amorphous GaF3 (a-GaF3), ligand transfer F* + SiCl4 → Cl* + SiFCl3, which hands Cl to a top Ga atom (originally bonded to 5 F), 1.39 nm² cell; r²SCAN+rVV10 (remark: this method missed its lab check on barriers; one site of one small amorphous model); intrinsic barrier from the adsorbed state 0.38 eV; energy of the transition state relative to the isolated reactants -0.14 eV; ETS − E_products(ads) 1.20 eV; overall energy barrier, desorption included (largest energy rise from any state to any later state) 0.44 eV
adsorbate-free Si0.5Ge0.5(001)-(2×1) with its in-plane lattice constrained to that of Si (−2.0%), reaction Sn (adatom) + Si (top layer) → Sn (top layer) + Si (adatom) (an adatom's exchange into the top layer), 2.36 nm² cell; RPBE//r²SCAN+rVV10 (remark: not checked against measurements; a structure isn't fully relaxed; one random arrangement of the alloy); reaction barrier 1.53 eV; ΔE‡_rev 0.88 eV
fluorinated bixbyite In2O3(111), with 10.1 F per nm², etch step HCl(g) → Cl (on 1 In) + H (on 1 O) (HCl splitting its H-Cl bond, starting over In and O), 1.78 nm² cell; r²SCAN+rVV10 (remark: not checked against measurements; no saddle was found; the barrier from the intact adsorbed state is unknown; the surface has many forms, and lower ones may exist); activation barrier relative to the initial state 0.00 eV
unpassivated Pt(111) surface, reaction F* + H* → HF (ligand's removal by adsorbed hydrogen; following HF → F* + H*), 1.07 nm² cell; RPBE//r²SCAN+rVV10 (remark: not checked against measurements; its electronic state is in doubt); reaction barrier 0.28 eV; barrier for the back reaction of the adsorbed products 0.98 eV
Ge(100)-(2×1):I with one I per dimer atom, etch step (*Ge)2(*GeI)GeI + HCl(g) → (*Ge)2GeICl + *GeHI (HCl breaking the Ge-Ge dimer bond), 1.28 nm² cell; HSE06-D3(BJ)//r²SCAN+rVV10 (remark: r2SCAN+rVV10 missed its lab check on barriers); ΔE‡ relative to the adsorbed reactants 2.32 eV; E(TS) − E(separated reactants) 2.08 eV; backward activation energy Ea,b 1.11 eV
hydroxylated α-cristobalite SiO2(101) (single silanols, 4.9 OH/nm²), reaction Al-O-H* + SiCl4 → Al-O-SiCl3* + HCl (next cycle's ligand exchange; following O-H* + AlMe3 → O-AlMe2* + CH4 and then O-AlMe2* + H2O → O-AlMe(OH)* + CH4 and then O-AlMe(OH)* + H2O → O-Al(OH)2* + CH4; the grafted Al is bonded to one O and one OH of the surface), 1.63 nm² cell; rev-vdW-DF2//r²SCAN+rVV10 (remark: r2SCAN+rVV10 missed its lab check on barriers; a barrierless path may exist; the starting surface has a lower form); barrier height ΔE‡ referenced to the adsorbed reactant state 0.28 eV; ΔE‡ relative to separated reactants -0.18 eV; transition-state energy relative to the adsorbed products 0.81 eV; overall activation energy (maximum energy increase from any state to any later state, including desorption) 0.28 eV
pristine GaAs(110), etch step *GaF + F2(g) → *GaF-F + F (on 1 As), where F is shared with Ga (F2 splitting its F-F bond; once the site has reacted with 1 F2), 1.35 nm² cell; RPBE//r²SCAN+rVV10 (remark: not checked against measurements; a barrierless path may exist; a higher saddle may lie on the way; a lower path may exist; the molecule first splits at other atoms; the saddle covers only a later part of the step); energy barrier measured from the path's initial state 0.42 eV; E(TS) − E(separated reactants) -4.71 eV
Si(100)-(2×1):F with one F per dimer atom, etch step (*Si)2(*SiF)SnF + HF(g) → (*Si)2SnF2 + *SiHF (HF breaking the Sn-Si dimer bond; Sn in place of the reacting Si atom), 1.18 nm² cell; RPBE//r²SCAN+rVV10 (remark: r2SCAN+rVV10 missed its lab check on barriers); ΔE‡ relative to the adsorbed reactants 1.37 eV